Calculated properties

Compound, Symmetry, System, Functional, Remark, Result
In2MoO6, "I-42m, #121", -, HSE06, -, "stiffness matrix element C33 249.5 GPa; stiffness matrix element C44 43.11 GPa; Poisson's ratio (Voigt–Reuss–Hill average) 0.352; longitudinal wave velocity of the polycrystalline aggregate 6.016 km/s; speed of sound (shear waves, polycrystal) 2.871 km/s; elastic-constant Debye temperature TD 410.4 K"
SnBr2, "Pnma, #62", [001] axis strained uniaxially by +1.5%, rev-vdW-DF2, doubtful, hole effective mass mh* harmonically averaged over directions 1.791 m_0
SrBi2PbO6, "R3, #146", -, LDA+U, doubtful, electron band mass 3.77 m_0
β-SnSe, -, "biaxially strained by +3% in the (001) plane, cell otherwise fixed", rVV10, -, electron band mass 0.11 m_0
HfZrSn2Se2Te6, "Pm, #6", -, r²SCAN+rVV10, -, DOS near EF (about ±0.4 eV) 0.374 states/eV per atom
Ba3Sn2GeF18, R32, -, PBEsol+D3, -, calculated smallest valence-to-conduction band gap at the same k-point 5.440 eV
Y2Ga4AlInN8, "Amm2, #38", -, r²SCAN50, -, calculated band gap Eg 5.2 eV
RuCoSi, "P4/nmm, #129", -, PBEsol+SOC, -, magnetic moment 0.2 μ_B/atom